Relaxed structures from a DFT study of the Si vacancy on Si-terminated MnP-type PdSi(001)

They can include metastable forms and reference structures, such as a clean host or a free molecule. Learned potentials proposed many of the starting structures, and made any amorphous part.

A slab (Pd72Si83), relaxed in r2SCAN with the first 72 atoms held:
155
Lattice="10.3501 -11.1664 0 10.3501 11.1664 0 0 0 24" pbc="T T F"
Si 7.763 -6.566 6.5
Si 11.213 -6.566 6.5
Si 4.313 -0.982 6.5
Si 7.763 -0.982 6.5
Si 11.213 -0.982 6.5
Si 14.663 -0.982 6.5
Si 18.113 -0.982 6.5
Si 4.313 4.601 6.5
Si 7.763 4.601 6.5
Si 11.213 4.601 6.5
Si 14.663 4.601 6.5
Si 11.213 10.184 6.5
Pd 9.488 -8.358 7.228
Pd 12.938 -8.358 7.228
Pd 2.587 -2.775 7.228
Pd 6.038 -2.775 7.228
Pd 9.488 -2.775 7.228
Pd 12.938 -2.775 7.228
Pd 16.388 -2.775 7.228
Pd 6.038 2.808 7.228
Pd 9.488 2.808 7.228
Pd 12.938 2.808 7.228
Pd 16.388 2.808 7.228
Pd 9.488 8.391 7.228
Pd 6.038 -5.567 7.951
Pd 9.488 -5.567 7.951
Pd 12.938 -5.567 7.951
Pd 2.587 0.016 7.951
Pd 6.038 0.016 7.951
Pd 9.488 0.016 7.951
Pd 12.938 0.017 7.951
Pd 16.388 0.017 7.951
Pd 19.838 0.017 7.951
Pd 6.038 5.6 7.951
Pd 9.488 5.6 7.951
Pd 12.938 5.6 7.951
Si 11.213 -9.357 8.679
Si 4.313 -3.774 8.679
Si 7.763 -3.774 8.679
Si 11.213 -3.774 8.679
Si 14.663 -3.774 8.679
Si 4.313 1.809 8.679
Si 7.763 1.809 8.679
Si 11.213 1.809 8.679
Si 14.663 1.809 8.679
Si 18.113 1.809 8.679
Si 7.763 7.393 8.679
Si 11.213 7.393 8.679
Si 9.488 -7.393 9.565
Si 12.938 -7.393 9.565
Si 2.587 -1.809 9.565
Si 6.038 -1.809 9.565
Si 9.488 -1.809 9.565
Si 12.938 -1.809 9.565
Si 16.388 -1.809 9.565
Si 6.038 3.774 9.565
Si 9.488 3.774 9.565
Si 12.938 3.774 9.565
Si 16.388 3.774 9.565
Si 9.488 9.357 9.565
Pd 7.763 -5.6 10.294
Pd 11.213 -5.6 10.294
Pd 14.663 -5.6 10.294
Pd 0.863 -0.016 10.294
Pd 4.313 -0.017 10.294
Pd 7.763 -0.016 10.294
Pd 11.213 -0.017 10.294
Pd 14.663 -0.017 10.294
Pd 18.113 -0.017 10.294
Pd 7.763 5.567 10.294
Pd 11.213 5.567 10.294
Pd 14.663 5.567 10.294
Pd 7.779 2.79 10.935
Pd 14.647 2.79 10.935
Pd 11.213 8.364 10.887
Pd 7.781 -8.391 11.001
Pd 11.213 -8.425 10.989
Pd 4.325 -2.818 10.981
Pd 7.794 -2.808 10.967
Pd 11.213 -2.813 10.956
Pd 14.631 -2.808 10.968
Pd 4.294 2.775 11.001
Pd 11.213 2.779 10.988
Pd 7.75 8.348 10.981
Si 9.485 6.572 11.747
Si 12.941 6.572 11.747
Si 9.464 -10.21 11.812
Si 6.053 -4.669 11.804
Si 9.479 -4.638 11.761
Si 12.946 -4.637 11.761
Si 2.611 0.956 11.812
Si 6.047 0.965 11.756
Si 9.466 0.967 11.768
Si 12.959 0.966 11.769
Si 16.378 0.965 11.756
Si 6.022 6.497 11.804
Si 11.213 -6.606 12.571
Si 11.212 -0.985 12.649
Si 11.213 4.58 12.644
Si 4.349 -1.098 12.683
Si 18.076 -1.098 12.683
Si 7.793 -0.987 12.69
Si 14.632 -0.989 12.691
Si 0.863 -0.891 12.701
Si 7.82 4.678 12.692
Si 14.605 4.677 12.692
Si 7.796 -6.663 12.789
Si 4.28 4.503 12.788
Pd 6.185 2.864 13.182
Pd 9.41 2.853 13.239
Pd 13.016 2.853 13.239
Pd 16.24 2.863 13.182
Pd 9.639 8.488 13.162
Pd 12.786 8.488 13.162
Pd 6.138 -2.798 13.255
Pd 16.289 -2.798 13.254
Pd 9.55 -2.748 13.254
Pd 12.872 -2.748 13.256
Pd 9.51 -8.382 13.373
Pd 12.915 -8.383 13.373
Pd 9.675 -5.526 14.125
Pd 12.752 -5.528 14.123
Pd 5.968 -0.022 14.065
Pd 16.457 -0.021 14.064
Pd 9.651 5.677 14.085
Pd 12.775 5.677 14.085
Pd 6.013 -5.633 14.201
Pd 2.777 -0.024 14.19
Pd 9.516 0.044 14.166
Pd 12.909 0.043 14.166
Pd 19.649 -0.024 14.189
Pd 6.062 5.534 14.201
Si 11.213 1.792 14.602
Si 4.443 1.813 14.722
Si 17.982 1.814 14.722
Si 7.8 -3.992 14.781
Si 14.626 -3.991 14.781
Si 11.213 -9.718 14.922
Si 11.208 -3.511 15.027
Si 11.213 7.483 14.98
Si 11.213 -7.344 15.064
Si 5.01 -3.665 15.359
Si 8.323 1.99 15.386
Si 14.102 1.989 15.387
Si 7.066 7.502 15.359
Si 2.912 -2.372 15.465
Si 9.165 8.793 15.465
Si 9.117 -2.008 15.617
Si 13.309 -2.013 15.62
Si 6.608 -1.92 15.638
Si 15.819 -1.918 15.637
Si 16.255 3.25 15.567
Si 6.17 3.25 15.567
Si 9.97 3.726 15.635
Si 12.456 3.726 15.635

A slab (Pd72Si83), relaxed in r2SCAN with the first 72 atoms held:
155
Lattice="10.3501 -11.1664 0 10.3501 11.1664 0 0 0 24" pbc="T T F"
Si 7.763 -6.566 6.5
Si 11.213 -6.566 6.5
Si 4.313 -0.982 6.5
Si 7.763 -0.982 6.5
Si 11.213 -0.982 6.5
Si 14.663 -0.982 6.5
Si 18.113 -0.982 6.5
Si 4.313 4.601 6.5
Si 7.763 4.601 6.5
Si 11.213 4.601 6.5
Si 14.663 4.601 6.5
Si 11.213 10.184 6.5
Pd 9.488 -8.358 7.228
Pd 12.938 -8.358 7.228
Pd 2.587 -2.775 7.228
Pd 6.038 -2.775 7.228
Pd 9.488 -2.775 7.228
Pd 12.938 -2.775 7.228
Pd 16.388 -2.775 7.228
Pd 6.038 2.808 7.228
Pd 9.488 2.808 7.228
Pd 12.938 2.808 7.228
Pd 16.388 2.808 7.228
Pd 9.488 8.391 7.228
Pd 6.038 -5.567 7.951
Pd 9.488 -5.567 7.951
Pd 12.938 -5.567 7.951
Pd 2.587 0.016 7.951
Pd 6.038 0.016 7.951
Pd 9.488 0.016 7.951
Pd 12.938 0.017 7.951
Pd 16.388 0.017 7.951
Pd 19.838 0.017 7.951
Pd 6.038 5.6 7.951
Pd 9.488 5.6 7.951
Pd 12.938 5.6 7.951
Si 11.213 -9.357 8.679
Si 4.313 -3.774 8.679
Si 7.763 -3.774 8.679
Si 11.213 -3.774 8.679
Si 14.663 -3.774 8.679
Si 4.313 1.809 8.679
Si 7.763 1.809 8.679
Si 11.213 1.809 8.679
Si 14.663 1.809 8.679
Si 18.113 1.809 8.679
Si 7.763 7.393 8.679
Si 11.213 7.393 8.679
Si 9.488 -7.393 9.565
Si 12.938 -7.393 9.565
Si 2.587 -1.809 9.565
Si 6.038 -1.809 9.565
Si 9.488 -1.809 9.565
Si 12.938 -1.809 9.565
Si 16.388 -1.809 9.565
Si 6.038 3.774 9.565
Si 9.488 3.774 9.565
Si 12.938 3.774 9.565
Si 16.388 3.774 9.565
Si 9.488 9.357 9.565
Pd 7.763 -5.6 10.294
Pd 11.213 -5.6 10.294
Pd 14.663 -5.6 10.294
Pd 0.863 -0.016 10.294
Pd 4.313 -0.017 10.294
Pd 7.763 -0.016 10.294
Pd 11.213 -0.017 10.294
Pd 14.663 -0.017 10.294
Pd 18.113 -0.017 10.294
Pd 7.763 5.567 10.294
Pd 11.213 5.567 10.294
Pd 14.663 5.567 10.294
Pd 7.763 -2.798 10.934
Pd 4.317 2.759 10.924
Pd 14.637 2.777 10.919
Pd 11.223 8.369 10.931
Pd 11.219 -8.385 11.003
Pd 4.326 -2.818 10.952
Pd 11.22 -2.813 11
Pd 14.643 -2.812 10.974
Pd 7.783 2.789 10.968
Pd 11.228 2.781 10.982
Pd 18.087 2.764 11.006
Pd 7.752 8.359 10.96
Si 12.94 6.565 11.73
Si 9.494 -10.183 11.79
Si 6.07 -4.687 11.782
Si 12.908 -4.672 11.827
Si 9.486 -4.587 11.757
Si 2.596 0.931 11.75
Si 6.049 0.928 11.785
Si 12.93 0.942 11.769
Si 16.369 0.949 11.753
Si 9.479 0.998 11.764
Si 6.059 6.517 11.787
Si 9.483 6.557 11.757
Si 4.377 4.559 12.633
Si 4.341 -1.07 12.653
Si 11.191 -1.08 12.736
Si 14.643 -0.987 12.683
Si 18.08 -1.022 12.652
Si 7.749 -0.949 12.719
Si 7.835 4.629 12.716
Si 11.278 4.602 12.656
Si 14.634 4.682 12.664
Si 11.211 10.214 12.725
Si 7.69 -6.778 12.807
Si 11.209 -6.624 12.798
Pd 6.116 -2.778 13.196
Pd 16.36 -2.764 13.233
Pd 2.556 -2.711 13.184
Pd 2.714 2.785 13.208
Pd 16.107 2.803 13.234
Pd 6.021 2.852 13.168
Pd 13.024 2.856 13.218
Pd 9.529 8.485 13.156
Pd 12.97 -2.776 13.3
Pd 9.362 -2.71 13.253
Pd 9.489 2.904 13.259
Pd 9.525 -8.415 13.383
Pd 9.361 -5.522 13.966
Pd 9.526 0.126 14.045
Pd 5.891 -0.057 14.143
Pd 2.691 -0.001 14.15
Pd 16.444 0.013 14.089
Pd 9.711 5.684 14.103
Pd 12.941 5.736 14.121
Pd 13.066 -5.739 14.217
Pd 6.051 -5.617 14.19
Pd 19.681 -0.017 14.155
Pd 12.928 0.056 14.162
Pd 6.117 5.51 14.218
Si 11.286 -9.484 14.748
Si 14.74 -3.921 14.74
Si 11.238 1.772 14.669
Si 18.002 1.88 14.698
Si 4.31 -3.672 14.913
Si 4.509 1.831 14.997
Si 11.104 7.561 14.964
Si 7.709 -3.902 15.071
Si 14.371 1.984 15.206
Si 9.963 -3.407 15.43
Si 7.088 7.49 15.366
Si 2.536 -2.097 15.547
Si 8.616 1.975 15.504
Si 6.504 3.23 15.46
Si 9.098 8.877 15.479
Si 12.924 -7.955 15.608
Si 12.239 -3.874 15.559
Si 6.111 -2.167 15.577
Si 16.392 3.386 15.61
Si 12.642 3.73 15.579
Si 13.477 -1.873 15.665
Si 15.904 -1.89 15.662
Si 10.183 3.751 15.684

A slab (Pd72Si83), relaxed in r2SCAN with the first 72 atoms held:
155
Lattice="10.3501 -11.1664 0 10.3501 11.1664 0 0 0 24" pbc="T T F"
Si 7.763 -6.566 6.5
Si 11.213 -6.566 6.5
Si 4.313 -0.982 6.5
Si 7.763 -0.982 6.5
Si 11.213 -0.982 6.5
Si 14.663 -0.982 6.5
Si 18.113 -0.982 6.5
Si 4.313 4.601 6.5
Si 7.763 4.601 6.5
Si 11.213 4.601 6.5
Si 14.663 4.601 6.5
Si 11.213 10.184 6.5
Pd 9.488 -8.358 7.228
Pd 12.938 -8.358 7.228
Pd 2.587 -2.775 7.228
Pd 6.038 -2.775 7.228
Pd 9.488 -2.775 7.228
Pd 12.938 -2.775 7.228
Pd 16.388 -2.775 7.228
Pd 6.038 2.808 7.228
Pd 9.488 2.808 7.228
Pd 12.938 2.808 7.228
Pd 16.388 2.808 7.228
Pd 9.488 8.391 7.228
Pd 6.038 -5.567 7.951
Pd 9.488 -5.567 7.951
Pd 12.938 -5.567 7.951
Pd 2.587 0.016 7.951
Pd 6.038 0.016 7.951
Pd 9.488 0.016 7.951
Pd 12.938 0.017 7.951
Pd 16.388 0.017 7.951
Pd 19.838 0.017 7.951
Pd 6.038 5.6 7.951
Pd 9.488 5.6 7.951
Pd 12.938 5.6 7.951
Si 11.213 -9.357 8.679
Si 4.313 -3.774 8.679
Si 7.763 -3.774 8.679
Si 11.213 -3.774 8.679
Si 14.663 -3.774 8.679
Si 4.313 1.809 8.679
Si 7.763 1.809 8.679
Si 11.213 1.809 8.679
Si 14.663 1.809 8.679
Si 18.113 1.809 8.679
Si 7.763 7.393 8.679
Si 11.213 7.393 8.679
Si 9.488 -7.393 9.565
Si 12.938 -7.393 9.565
Si 2.587 -1.809 9.565
Si 6.038 -1.809 9.565
Si 9.488 -1.809 9.565
Si 12.938 -1.809 9.565
Si 16.388 -1.809 9.565
Si 6.038 3.774 9.565
Si 9.488 3.774 9.565
Si 12.938 3.774 9.565
Si 16.388 3.774 9.565
Si 9.488 9.357 9.565
Pd 7.763 -5.6 10.294
Pd 11.213 -5.6 10.294
Pd 14.663 -5.6 10.294
Pd 0.863 -0.016 10.294
Pd 4.313 -0.017 10.294
Pd 7.763 -0.016 10.294
Pd 11.213 -0.017 10.294
Pd 14.663 -0.017 10.294
Pd 18.113 -0.017 10.294
Pd 7.763 5.567 10.294
Pd 11.213 5.567 10.294
Pd 14.663 5.567 10.294
Pd 11.222 -8.392 10.928
Pd 11.232 -2.833 10.949
Pd 14.681 2.786 10.935
Pd 11.221 8.347 10.918
Pd 4.333 -2.789 11.003
Pd 7.725 -2.802 10.965
Pd 14.67 -2.805 10.972
Pd 18.088 -2.813 10.958
Pd 4.334 2.77 10.993
Pd 7.75 2.789 10.982
Pd 11.234 2.772 10.956
Pd 18.074 2.785 10.988
Si 12.936 0.937 11.732
Si 19.838 0.918 11.744
Si 12.944 6.531 11.747
Si 9.471 -4.689 11.779
Si 12.943 -4.654 11.795
Si 16.393 -4.591 11.779
Si 6.053 -4.537 11.78
Si 2.594 0.912 11.776
Si 9.475 0.904 11.775
Si 6.051 1.018 11.797
Si 16.375 0.987 11.779
Si 9.476 6.49 11.783
Si 11.229 -1.055 12.604
Si 18.097 -1 12.649
Si 11.255 4.544 12.647
Si 11.219 -6.551 12.68
Si 14.644 -0.955 12.691
Si 4.347 4.483 12.742
Si 14.698 4.666 12.707
Si 11.163 10.17 12.658
Si 7.656 -6.742 12.794
Si 4.309 -1.041 12.782
Si 7.789 -0.996 12.761
Si 7.784 4.607 12.764
Pd 9.486 -2.764 13.148
Pd 9.508 8.433 13.131
Pd 9.593 -8.396 13.175
Pd 12.853 -8.348 13.189
Pd 12.965 -2.756 13.244
Pd 9.499 2.81 13.184
Pd 13.036 2.831 13.172
Pd 12.836 8.409 13.193
Pd 16.374 -2.658 13.256
Pd 6.089 -2.661 13.372
Pd 16.171 2.796 13.361
Pd 6.127 2.872 13.381
Pd 6.074 -5.39 14.043
Pd 9.358 -5.722 14.109
Pd 19.731 -0.022 14.146
Pd 12.818 0.05 14.121
Pd 16.441 0.099 14.146
Pd 6.025 0.153 14.072
Pd 9.701 5.552 14.139
Pd 12.926 5.596 14.139
Pd 6.002 5.705 14.065
Pd 12.963 -5.618 14.207
Pd 9.675 -0.085 14.174
Pd 2.499 -0.037 14.173
Si 18.069 1.882 14.666
Si 14.666 -3.839 14.77
Si 11.316 1.884 14.796
Si 4.104 -3.804 14.946
Si 4.11 1.731 14.888
Si 14.557 1.66 14.922
Si 11.077 -9.332 15.025
Si 8.107 -3.856 14.952
Si 8.146 1.65 15.017
Si 10.999 7.507 14.953
Si 11.944 -3.641 15.394
Si 8.988 8.891 15.407
Si 17.3 -3.63 15.499
Si 9.89 -2.312 15.484
Si 13.19 3.547 15.538
Si 9.244 -7.764 15.584
Si 12.861 -7.78 15.578
Si 2.46 -2.171 15.577
Si 9.66 3.485 15.574
Si 13.446 -1.831 15.652
Si 15.849 -1.785 15.667
Si 6.116 -3.151 15.843
Si 6.116 2.297 15.849

A slab (Pd72Si83), relaxed in r2SCAN with the first 72 atoms held:
155
Lattice="10.3501 -11.1664 0 10.3501 11.1664 0 0 0 24" pbc="T T F"
Si 7.763 -6.566 6.5
Si 11.213 -6.566 6.5
Si 4.313 -0.982 6.5
Si 7.763 -0.982 6.5
Si 11.213 -0.982 6.5
Si 14.663 -0.982 6.5
Si 18.113 -0.982 6.5
Si 4.313 4.601 6.5
Si 7.763 4.601 6.5
Si 11.213 4.601 6.5
Si 14.663 4.601 6.5
Si 11.213 10.184 6.5
Pd 9.488 -8.358 7.228
Pd 12.938 -8.358 7.228
Pd 2.587 -2.775 7.228
Pd 6.038 -2.775 7.228
Pd 9.488 -2.775 7.228
Pd 12.938 -2.775 7.228
Pd 16.388 -2.775 7.228
Pd 6.038 2.808 7.228
Pd 9.488 2.808 7.228
Pd 12.938 2.808 7.228
Pd 16.388 2.808 7.228
Pd 9.488 8.391 7.228
Pd 6.038 -5.567 7.951
Pd 9.488 -5.567 7.951
Pd 12.938 -5.567 7.951
Pd 2.587 0.016 7.951
Pd 6.038 0.016 7.951
Pd 9.488 0.016 7.951
Pd 12.938 0.017 7.951
Pd 16.388 0.017 7.951
Pd 19.838 0.017 7.951
Pd 6.038 5.6 7.951
Pd 9.488 5.6 7.951
Pd 12.938 5.6 7.951
Si 11.213 -9.357 8.679
Si 4.313 -3.774 8.679
Si 7.763 -3.774 8.679
Si 11.213 -3.774 8.679
Si 14.663 -3.774 8.679
Si 4.313 1.809 8.679
Si 7.763 1.809 8.679
Si 11.213 1.809 8.679
Si 14.663 1.809 8.679
Si 18.113 1.809 8.679
Si 7.763 7.393 8.679
Si 11.213 7.393 8.679
Si 9.488 -7.393 9.565
Si 12.938 -7.393 9.565
Si 2.587 -1.809 9.565
Si 6.038 -1.809 9.565
Si 9.488 -1.809 9.565
Si 12.938 -1.809 9.565
Si 16.388 -1.809 9.565
Si 6.038 3.774 9.565
Si 9.488 3.774 9.565
Si 12.938 3.774 9.565
Si 16.388 3.774 9.565
Si 9.488 9.357 9.565
Pd 7.763 -5.6 10.294
Pd 11.213 -5.6 10.294
Pd 14.663 -5.6 10.294
Pd 0.863 -0.016 10.294
Pd 4.313 -0.017 10.294
Pd 7.763 -0.016 10.294
Pd 11.213 -0.017 10.294
Pd 14.663 -0.017 10.294
Pd 18.113 -0.017 10.294
Pd 7.763 5.567 10.294
Pd 11.213 5.567 10.294
Pd 14.663 5.567 10.294
Pd 7.774 2.768 10.949
Pd 18.115 2.773 10.899
Pd 7.755 8.346 10.923
Pd 11.213 -8.384 11.001
Pd 4.302 -2.798 10.979
Pd 7.745 -2.83 10.952
Pd 11.257 -2.814 10.954
Pd 14.644 -2.791 10.994
Pd 4.306 2.788 10.978
Pd 11.195 2.783 10.962
Pd 14.64 2.767 10.991
Pd 11.238 8.36 10.956
Si 6.053 0.938 11.73
Si 9.51 -4.683 11.79
Si 6.03 -4.644 11.799
Si 12.935 -4.558 11.783
Si 9.502 0.911 11.785
Si 16.377 0.92 11.805
Si 19.828 0.915 11.757
Si 2.588 1.008 11.77
Si 12.938 0.99 11.783
Si 6.019 6.495 11.775
Si 9.489 6.526 11.757
Si 12.935 6.572 11.779
Si 7.761 -1.047 12.618
Si 7.749 4.561 12.633
Si 7.733 -6.52 12.671
Si 11.216 -1.014 12.723
Si 18.16 -1.025 12.66
Si 4.336 -0.95 12.698
Si 14.625 4.493 12.717
Si 11.148 4.658 12.696
Si 11.226 10.172 12.659
Si 11.259 -6.728 12.795
Si 14.691 -1.035 12.793
Si 4.301 4.6 12.771
Pd 9.517 -2.743 13.142
Pd 9.479 8.432 13.148
Pd 9.275 -8.404 13.199
Pd 16.453 -2.772 13.188
Pd 6.024 -2.745 13.246
Pd 6.083 2.81 13.182
Pd 16.52 2.858 13.163
Pd 2.589 -2.683 13.261
Pd 9.479 2.79 13.251
Pd 12.79 2.91 13.278
Pd 12.905 -2.677 13.351
Pd 2.683 2.793 13.377
Pd 12.889 -5.413 14.039
Pd 9.569 -5.727 14.125
Pd 19.932 -0.045 14.131
Pd 2.557 0.094 14.122
Pd 6.151 0.069 14.108
Pd 12.955 0.144 14.069
Pd 9.302 5.577 14.102
Pd 5.912 -5.622 14.21
Pd 9.331 -0.065 14.174
Pd 16.586 -0.057 14.163
Pd 6.101 5.535 14.178
Pd 12.939 5.685 14.168
Si 11.149 -9.304 14.676
Si 4.31 -3.8 14.749
Si 4.432 1.724 14.825
Si 11.116 1.578 14.887
Si 7.827 1.877 14.937
Si 10.862 -3.885 14.968
Si 14.901 -3.867 14.969
Si 17.97 1.841 15.045
Si 7.974 7.474 14.976
Si 6.999 -3.668 15.434
Si 13.811 2.024 15.445
Si 15.959 3.212 15.441
Si 9.953 8.869 15.45
Si 9.055 -2.345 15.461
Si 12.024 7.599 15.497
Si 9.535 -7.835 15.6
Si 16.541 -2.189 15.566
Si 5.566 -1.794 15.647
Si 5.988 3.408 15.58
Si 9.832 3.542 15.637
Si 12.225 3.781 15.619
Si 3.151 -1.754 15.68
Si 12.873 -3.158 15.796

A slab (Pd72Si83), relaxed in r2SCAN with the first 72 atoms held:
155
Lattice="10.3501 -11.1664 0 10.3501 11.1664 0 0 0 24" pbc="T T F"
Si 7.763 -6.566 6.5
Si 11.213 -6.566 6.5
Si 4.313 -0.982 6.5
Si 7.763 -0.982 6.5
Si 11.213 -0.982 6.5
Si 14.663 -0.982 6.5
Si 18.113 -0.982 6.5
Si 4.313 4.601 6.5
Si 7.763 4.601 6.5
Si 11.213 4.601 6.5
Si 14.663 4.601 6.5
Si 11.213 10.184 6.5
Pd 9.488 -8.358 7.228
Pd 12.938 -8.358 7.228
Pd 2.587 -2.775 7.228
Pd 6.038 -2.775 7.228
Pd 9.488 -2.775 7.228
Pd 12.938 -2.775 7.228
Pd 16.388 -2.775 7.228
Pd 6.038 2.808 7.228
Pd 9.488 2.808 7.228
Pd 12.938 2.808 7.228
Pd 16.388 2.808 7.228
Pd 9.488 8.391 7.228
Pd 6.038 -5.567 7.951
Pd 9.488 -5.567 7.951
Pd 12.938 -5.567 7.951
Pd 2.587 0.016 7.951
Pd 6.038 0.016 7.951
Pd 9.488 0.016 7.951
Pd 12.938 0.017 7.951
Pd 16.388 0.017 7.951
Pd 19.838 0.017 7.951
Pd 6.038 5.6 7.951
Pd 9.488 5.6 7.951
Pd 12.938 5.6 7.951
Si 11.213 -9.357 8.679
Si 4.313 -3.774 8.679
Si 7.763 -3.774 8.679
Si 11.213 -3.774 8.679
Si 14.663 -3.774 8.679
Si 4.313 1.809 8.679
Si 7.763 1.809 8.679
Si 11.213 1.809 8.679
Si 14.663 1.809 8.679
Si 18.113 1.809 8.679
Si 7.763 7.393 8.679
Si 11.213 7.393 8.679
Si 9.488 -7.393 9.565
Si 12.938 -7.393 9.565
Si 2.587 -1.809 9.565
Si 6.038 -1.809 9.565
Si 9.488 -1.809 9.565
Si 12.938 -1.809 9.565
Si 16.388 -1.809 9.565
Si 6.038 3.774 9.565
Si 9.488 3.774 9.565
Si 12.938 3.774 9.565
Si 16.388 3.774 9.565
Si 9.488 9.357 9.565
Pd 7.763 -5.6 10.294
Pd 11.213 -5.6 10.294
Pd 14.663 -5.6 10.294
Pd 0.863 -0.016 10.294
Pd 4.313 -0.017 10.294
Pd 7.763 -0.016 10.294
Pd 11.213 -0.017 10.294
Pd 14.663 -0.017 10.294
Pd 18.113 -0.017 10.294
Pd 7.763 5.567 10.294
Pd 11.213 5.567 10.294
Pd 14.663 5.567 10.294
Pd 4.314 -2.808 10.944
Pd 11.221 2.775 10.938
Pd 11.23 8.348 10.925
Pd 7.792 -2.805 10.954
Pd 11.264 -2.797 11.008
Pd 14.604 -2.818 10.99
Pd 18.071 -2.801 10.988
Pd 4.326 2.745 10.985
Pd 7.699 2.767 11.001
Pd 14.716 2.783 10.998
Pd 18.089 2.755 10.99
Pd 11.204 -8.412 11.06
Si 6.04 -4.587 11.728
Si 16.39 -4.582 11.726
Si 9.485 0.98 11.724
Si 12.947 0.961 11.737
Si 9.489 6.491 11.732
Si 9.505 -10.215 11.849
Si 9.494 -4.61 11.771
Si 12.904 -4.634 11.819
Si 6.017 0.961 11.825
Si 16.404 0.999 11.765
Si 12.947 6.491 11.759
Si 2.557 0.969 11.854
Si 14.599 -6.553 12.596
Si 7.721 -6.529 12.597
Si 7.811 -0.975 12.645
Si 11.234 10.15 12.622
Si 11.124 -6.652 12.717
Si 4.37 -1.049 12.693
Si 11.238 -0.954 12.71
Si 14.598 -0.987 12.688
Si 7.774 4.557 12.651
Si 11.236 4.607 12.684
Si 14.667 4.583 12.698
Si 17.997 -1.106 12.759
Pd 6.089 -2.703 13.186
Pd 9.511 -2.683 13.229
Pd 9.521 2.879 13.164
Pd 12.924 2.868 13.17
Pd 9.585 8.331 13.16
Pd 12.922 8.354 13.184
Pd 16.216 -2.791 13.34
Pd 9.38 -8.315 13.359
Pd 13.024 -2.784 13.438
Pd 2.716 2.835 13.383
Pd 5.937 2.811 13.418
Pd 16.419 2.862 13.386
Pd 5.958 -5.469 14.018
Pd 16.265 0.117 14.009
Pd 6.112 5.631 14.038
Pd 2.623 -0.21 14.097
Pd 19.797 -0.231 14.079
Pd 9.44 0.194 14.108
Pd 12.954 0.15 14.149
Pd 9.462 5.589 14.145
Pd 12.72 -5.553 14.156
Pd 9.393 -5.476 14.178
Pd 6.165 -0.051 14.151
Pd 12.977 5.627 14.174
Si 7.769 7.421 14.664
Si 14.781 -4.058 14.845
Si 4.093 1.435 14.836
Si 18.345 1.438 14.794
Si 11.053 -3.79 14.872
Si 4.401 -3.744 14.938
Si 7.758 1.896 14.919
Si 14.58 1.902 14.937
Si 11.209 1.998 14.932
Si 7.797 -7.159 15.049
Si 11.157 7.405 14.975
Si 4.271 4.173 15.074
Si 8.446 -3.503 15.398
Si 9.395 3.53 15.539
Si 6.311 -2.379 15.556
Si 2.62 -2.253 15.563
Si 9.893 -1.662 15.629
Si 12.979 3.554 15.55
Si 9.323 8.94 15.579
Si 12.272 -1.628 15.675
Si 16.659 2.396 16.034
Si 5.7 2.486 16.086
Si 13.034 -3.784 16.312
